First-principles data

Al3 N4 Y1 (Cm), La on the Y site (La_{Y}), atomically ordered alloy by r²SCAN → distance from the La atom to its nearest neighbour, N (charge +1) 2.19 Å, displacement of the La atom from the lattice site (charge +1) 0.22 Å, distance from the La atom to its nearest neighbour, N (charge 0) 2.22 Å, displacement of the La atom from the lattice site (charge 0) 0.05 Å
bare Ir(111), Al atom (bonded to 2 Cl and C, and to 3 Ir of the surface) of intact adsorbed AlMeCl2, coverage 0.98 per nm² by PBEsol ΔSCF on r2SCAN+rVV10 geometries (remark: not checked against measurements) → core-level Al 2p3/2 binding-energy shift (relative to Al bonded to C and 2 Cl in gaseous AlMeCl2, after adding the adsorbate-free surface's work function) -2.33 eV